First-principles data

Task: estimate the vdW-DF3-opt2 result for IrCoGe4 (P4/mmm).
Answer: volume 16 Å³ per atom

Q: What does r2SCAN give for Cd4Zn2Se5Te (P3m1) (at p = 0.5 GPa)?
A: The volume is 28 Å³ per atom.

Q: What does PET-MAD-S 1.6 (machine-learned potential) give for BaZn2AgGe (I4mm) (remark: without LO-TO splitting)?
A: The highest optical phonon frequency at Γ is 171 cm-1.

Q: What does PBEsol give for ordered In0.5Al0.25Ga0.25S (C2)?
A: The static k value is 22.

Task: estimate the LDA result for VS2 (P6_3mc) (remark: doubtful: it includes the strain energy of another functional's geometry).
Answer: formation energy per atom -1.0 eV/atom

Task: estimate the MACE-MPA-0 (machine-learned potential) result for TiPtAuZn (I-4m2) (remark: doubtful: it relaxed to a cell whose proportions differ from the given one's by over 8%).
Answer: stiffness matrix element C11 240.5 GPa, stiffness matrix element C12 86.47 GPa, stiffness matrix element C13 137.2 GPa, stiffness matrix element C33 165.8 GPa and stiffness matrix element C44 53.54 GPa

Q: What does BLYP give for ordered BaPdSi1.5Ge1.5 (C2)?
A: The volume is 23 Å³ per atom.

Q: What does PBEsol give for ordered Mg0.5Cd0.5GeP2 (I-4)?
A: The theoretical band-gap energy is 1.3 eV.

Q: What does PBEsol give for RhCuAl3 (I4mm) (on the lattice of AgCuAl3)?
A: The average DOS within approximately ±0.2 eV of the Fermi level is 0.374 states/eV per atom.

Task: estimate the PBEsol result for Mg4Cu2In (R-3m).
Answer: theoretical band-gap energy 0.0 eV

Q: What does TM give for Ru7Al (Fmm2)?
A: The average DOS within approximately ±0.2 eV of the Fermi level is 0.943 states/eV per atom.

Q: What does PBEsol give for Ba2OsO6 (P-3m1) (remark: doubtful: two programs disagree under PBEsol)?
A: The ε∞ (isotropic average) is 6.324 and the static refractive index n(0) averaged over directions is 2.515.

Task: estimate the PBEsol result for ordered Mg0.6Zn0.4S0.6Se0.4 (R3m) (uniaxial strain ∥ [1-100]: -0.75%).
Answer: static k value 8

Task: estimate the LDA result for BaIn2O4 (Fd-3m).
Answer: conduction-band effective mass 0.29 m_0

Q: What does TM give for Ti3C2 (R-3m)?
A: The formation energy per atom is -0.8 eV/atom.

Q: What does PET-OMAD-S (machine-learned potential) give for ordered CsMg0.5Cd0.5As (P-4m2)?
A: The G_Hill is 15.30 GPa, the VRH-averaged elastic modulus E is 37.59 GPa, the stiffness matrix element C11 is 56.66 GPa, the stiffness matrix element C12 is 4.37 GPa, the stiffness matrix element C13 is 14.81 GPa and the stiffness matrix element C33 is 30.50 GPa.